Simulation summary

r2SCAN+rVV10 gives the reaction Si-N + HF → Si-F + H-N of one molecule with one Si-N bond in amorphous Hf2Si2O5N2 (at one 1.78 Å bond picked for a low transition state and for a low product, with the attacked Si bonded to 3 O and 1 N, and the leaving N to 3 Si at angles of 116° and 120° to the bond) (remark: this method missed its lab check on reaction energies; a learned potential made the glass; the search is unsure in glasses with a metal; the molecule splits at another bond first) a net reaction energy E_rxn (reference: molecule in vacuum and empty glass matrix, negative values favorable) of -2.62 eV.

optB88-vdW//rev-vdW-DF2 gives NH* + O* → OH* + N* on CoSi (100), mixed Co–Si terminated surface (remark: not checked against measurements) a ΔE of reaction with adsorbates at infinite separation of 0.54 eV.

HSE06-D3(BJ)//r2SCAN+rVV10 predicts that the reaction Ru(C6H6)(chd) → Ru(C6H6)* + chd (Ru(C6H6)(chd) = (benzene)(1,3-cyclohexadiene)ruthenium) on a-TiO2 with an OH site density of 4.1 sites/nm² (A = 1.46 nm² per cell) (remark: not checked against measurements; its electronic state is in doubt; one patch of a glass that a learned potential made; other bonds change too) has a ΔE_r for non-interacting reactants going to non-interacting products of 1.11 eV.

optB88-vdW//rev-vdW-DF2 gives SiCl3CH3(a) → CH3(a) + SiCl3(a) on the nickel (111) surface (remark: not checked against measurements) a ΔE of reaction with adsorbates at infinite separation of -0.45 eV.

rev-vdW-DF2 predicts that the reaction IrCl(CO)3* → IrCl(CO)2* + CO* on Ir(111) (remark: this method puts whole depositions too far uphill) has a ΔE of reaction with adsorbates at infinite separation of -0.59 eV.

PBE0-D3(BJ) on r2SCAN+rVV10 geometries gives the reaction Si-Si + H2O → Si-OH + H-Si of one molecule with one Si-Si bond in silicon-rich amorphous SiN:H containing 13 at.% hydrogen (modeled as Si52N56H16) (attack on Si bonded to 3 N and 1 Si at one representative 2.34 Å bond, displacing Si bonded to 2 N and 2 Si at 98°, 118° and 121° to the breaking bond) (remark: the same calculation in r2SCAN+rVV10 missed its lab check on reaction energies; the glass is a bond-switching model) a net reaction energy E_rxn (reference: molecule in vacuum and empty glass matrix, negative values favorable) of 0.13 eV.

optB88-vdW//rev-vdW-DF2 predicts that C2H5(a) → C2H4(a) + H(a) on the Mo(110) facet (remark: not checked against measurements) has a ΔE of reaction with adsorbates at infinite separation of -0.51 eV.

optB88-vdW//rev-vdW-DF2 predicts that the reaction Rh(MeCp)(chd)* → Rh(MeCp)* + chd* on Rh(211) (chd: 1,3-cyclohexadiene) (remark: this method puts whole depositions too far uphill) has a ΔE of reaction with adsorbates at infinite separation of -2.18 eV.

optB88-vdW//rev-vdW-DF2 gives the surface reaction COH_ads → OH_ads + C_ads at the Co/Si-terminated (110) surface of CoSi2 (remark: not checked against measurements) a ΔE of reaction with adsorbates at infinite separation of -0.91 eV.

r2SCAN+rVV10 gives the reaction Si-H + H2 → Si-H + H2 of one molecule with one Si-H bond in a-SiN:H ([H] = 20 at.%, cell composition Si44N62H26) (r(Si–H) = 1.48 Å, one bond selected for low E_TS, attacked Si CN = 1 (H) + 3 (N), leaving H CN = 1 (Si)) (remark: this method missed its lab check on reaction energies; the glass is a bond-switching model; an exchange, so it measures only a rearrangement of the glass) an energy of reaction (referenced to the free gas and pristine glass, with the byproduct desorbed to the gas phase, negative when favorable) of 0.00 eV.

optB88-vdW//r2SCAN+rVV10 predicts that the reaction SiH3(NiPr2) → SiH2(NiPr2)* + H* (SiH3(NiPr2) = (diisopropylamino)silane) on Cu(111) (clean surface) (A = 0.88 nm² per cell) (remark: not checked against measurements) has a ΔE, separated reactants → adsorbed products, annealed surface of -1.14 eV.

optB88-vdW//r2SCAN+rVV10 gives the reaction O-H* + AlMe3 → O-AlMe2* + CH4 (AlMe3 = trimethylaluminium) on TiN(111), with a full layer of O in the places of the next N, and H on one O in three (0.93 nm² cell) (remark: not checked against measurements) a reaction energy before product desorption, relative to the separated reactants of -2.31 eV, a ΔE_r for non-interacting reactants going to non-interacting products of -2.06 eV, a ΔE, separated reactants → separated products, annealed surface of -2.44 eV and a gaseous product desorption energy of 0.24 eV.